Simulation summary

| compound | space group | case | functional | remark | result |
|---|---|---|---|---|---|
| monoclinic HfO2(001) after amination, with bridge-bonded NH2 at 3.8 nm⁻² and bridge-bonded OH at 3.8 nm⁻² | - | C atom (in C7H5CoO2; bonded to O and Co) of reacted CoCp(CO)2 (turned into C7H7CoNO2 (with NH2 from the slab, on Hf)), coverage = 0.95/nm2 | HSE06 ΔSCF on r²SCAN+rVV10 geometries | its lab check passed, but had no case like this; the surface is metastable, as it has a lower form; other products may be lower; less sure, as electrons probably drifted into a level that the hole pulls down | binding energy Eb of the carbon 1s level with respect to the vacuum level of the surface without adsorbates (calibrated to one measured line) 290.98 eV |
| CH3CH2I on Ru(0001) in the presence of preadsorbed acac (2.5 ligands/nm²) | - | 1.59 nm² cell, acac: acetylacetonate | rev-vdW-DF2 | - | q_ads (Bader) 0.13 e; change in work function due to adsorption 0.09 eV; highest harmonic vibrational frequency of the adsorbate 3035 cm-1 |
| (101) face of alpha-cristobalite SiO2 with 2.4 O-bound trimethylsilyl groups and 2.4 OH groups per square nanometre | - | C atom (in a molecule with no bond to the surface; bonded to 3 H and C) of intact adsorbed EtCOOH, coverage = 0.61/nm2 | PBEsol ΔSCF on r²SCAN+rVV10 geometries | not checked against measurements; one of several forms of this termination; at best metastable, as a reacted form is lower | C 1s CLS vs. C bonded to 3 H and C in gas-phase propionic acid -0.99 eV |
| fluorite ceric oxide | - | Au at an interstitial site | HSE06 hybrid DFT | a lower state may be missing; spin-orbit coupling matters here, and is left out; less sure for a partly filled d or f shell; r2SCAN misplaces the host's 4f levels; the host's gap may be too narrow; this method missed its lab check | (+1/+3) level relative to the valence band maximum 1.89 eV; (+1/+3) level's depth below the conduction band minimum 1.74 eV; (0/+1) level relative to the valence band maximum 2.97 eV; (0/+1) level's depth below the conduction band minimum 0.65 eV |
| Mn-for-Ti substitutional defect at the coincidence heterointerface between C54 TiSi2(001) and Ta-terminated WC-type TaN(0001) | - | area per solute 1.38 nm², commensurate at 7:19 surface cells, twist angle of 4.2°, in-plane strains of -1.2% and -1.8% in TaN, lattice axes labelled a < b < c | r2SCAN meta-GGA | this method missed its lab check; an idealized interface, with no sites tried inside the TaN; the host has moments that may be an artifact; the conductor would break within itself first | free-surface minus interface segregation energy per solute atom (Rice-Wang, negative = embrittling), with the solute on the TiSi2 fracture surface -0.23 eV; change in interfacial work of separation ΔW_sep per area, solute on the TiSi2 side after fracture -0.03 J/m2 |
| baddeleyite (zirconium(IV) oxide) | - | Ag-on-Zr substitution, charge 0, spin 1/2, about C1 symmetry, nucleus: Zr with 7 O at 2.05 to 2.29 Å, 2.12 Å from the atom with the most spin | PBEsol on HSE06 geometries | a lower, rearranged state exists; the isotropic part is numerically unsure by about 3 MHz; the isotropic part lacks core polarization | a_iso(⁹¹Zr) 8.93 MHz |
| bare Ag(111) surface | - | ordered monolayer of the thiol C11H24OS (R-SH → RS* + ½ H2, R = 11-hydroxyundecyl), molecular coverage 4.63 nm⁻², 1 per periodic cell | rev-vdW-DF2 | this kind of calculation missed its lab check; without the metal adatoms that real thiolates bind | film thickness from the topmost atom of the uncoated substrate to the topmost atom of the monolayer, ignoring hydrogen 14.1 Å |
| cadmium(II) telluride | - | Ag–H defect pair (Ag_{Cd}–H_{i}), charge state 0 | r2SCAN meta-GGA | such values missed their lab check, which had only other elements | Te 3d initial-state CLS (binding-energy scale, perfect-crystal reference) of one atom at a distance of 2.7 Å from the defect centre 0.66 eV; ΔEB(Te 3d) relative to the perfect crystal (initial state, mean of 3 atoms 3.0 Å from the defect centre) -0.15 eV; ΔEB(Cd 3d) relative to the perfect crystal (initial state, mean of 3 atoms 4.4 Å from the defect centre) 0.14 eV; ΔEB(Cd 3d) relative to the perfect crystal (initial state, mean of 4 atoms 4.7 Å from the defect centre) -0.05 eV; ΔEB(Cd 3d) relative to the perfect crystal (initial state, mean of 3 atoms 5.0 Å from the defect centre) -0.08 eV |
| gas-phase protolysis MoCp2Cl2 + CH3OH → Mo(CH3O)Cp2Cl + HCl | - | - | r²SCAN-D4//ωB97X-D3(BJ) | the same calculation in ωB97M-V missed its lab check on activation energies | ΔH‡(298 K) relative to separated reactants on the singlet surface 85.3 kJ/mol |
| Ge(111) whose top-layer Ge atoms each carry one F | - | etch step (*Ge)3GeF + H2O(g) → (*Ge)3Ge(OH) + HF(g) (H2O replacing F), simulation cell with a 1.25 nm² cross-section parallel to the surface | transition-state theory on ωB97M-V//r²SCAN+rVV10 | r2SCAN+rVV10 missed its lab check on barriers | log10 r (r in s⁻¹ per free site) from the gas phase at 1 Torr, 25 °C -1.0; log10 r (r in s⁻¹ per free site) from the gas phase at 1 Torr, 250 °C 0.2; log10 r (r in s⁻¹ per free site) from the gas phase at 1 Torr, 600 °C 1.0; log10 of the rate constant (s⁻¹) from the adsorbed state at 25 °C 0.3; log10 of the rate constant (s⁻¹) from the adsorbed state at 250 °C 5.2; log10 of the rate constant (s⁻¹) from the adsorbed state at 600 °C 7.8 |
| HCOO adsorbed on Mo(321) precovered with 6.3 Br per nm² | - | 1.11 nm² cell | rev-vdW-DF2 | - | shortest O–Mo bond length between adsorbate and surface 2.09 Å; largest O-C bond length inside the adsorbate 1.27 Å; C–H bond distance in the adsorbate 1.10 Å |
| CuAu-ordered GaAlAs2 | P-4m2 | K on Al's site, an ordered alloy, with the pure elements as reservoirs | HSE06 hybrid DFT | not checked against measurements | thermodynamically stable charge state at EF = E_VBM + Eg/2 -1 e; formation energy at the VBM for charge state 0 4.24 eV; formation energy at the VBM for charge state -1 4.88 eV; formation energy at the VBM for charge state -2 5.86 eV |
| lone W atom adsorbed on Au(111) with both in-plane lattice constants expanded by 3% | - | - | transition-state theory on RPBE with r²SCAN+rVV10's prefactor | not checked against measurements; a lower site may have been missed; the adatom is metastable, as it's lower once it enters or rearranges the surface; the prefactor is assumed, and may be tenfold off; only a scale, as the barrier is under 3 kT | adatom-surface atom exchange rate per path at 25 °C 2.7e+12 s⁻¹; adatom-surface atom exchange rate per path at 100 °C 2.8e+12 s⁻¹; adatom-surface atom exchange rate per path at 250 °C 2.9e+12 s⁻¹; adatom-surface atom exchange rate per path at 400 °C 3e+12 s⁻¹ |
| amorphous In-Ga oxide (In:Ga = 1:5) | - | O atom (bonded to 1 In and 2 Ga; to 1 In and 3 Ga without the defect; 2.69 Å from the defect) at an O vacancy holding one H (charge +1; as H on metal; the missing O was bonded to 3 Ga; nearest metals Ga at 2.0 Å, Ga at 2.1 Å, Ga at 2.2 Å, In at 3.5 Å and In at 3.7 Å) | r2SCAN meta-GGA | such values missed their lab check; a learned potential made the glass | C_Q (e²qQ/h) of ¹⁷O 5.70 MHz; electric field gradient asymmetry parameter 0.42 |
| 4H-carborundum | - | S–C defect pair (S_{C}–C_{i}), hexagonal C site, spin moment 0 μB in charge state 0 and 1 μB in charge state -1 | HISS | it has rearranged away from the named sites; such barriers missed their lab check, and real ones can be far lower | classical activation energy for electron capture at charge 0, from the CC diagram 0.04 eV |
| amorphous indium zinc oxide with an atomic In:Zn ratio of 5:1 | - | O atom (bonded to 4 In; 3.25 Å from the defect) at interstitial H (charge +1; as a hydroxyl; nearest metals In at 2.6 Å, In at 2.7 Å, In at 2.8 Å, In at 2.9 Å and In at 3.0 Å) | r2SCAN meta-GGA | such values missed their lab check; a learned potential made the glass | C_Q (e²qQ/h) of ¹⁷O -3.18 MHz; electric field gradient asymmetry parameter 0.83 |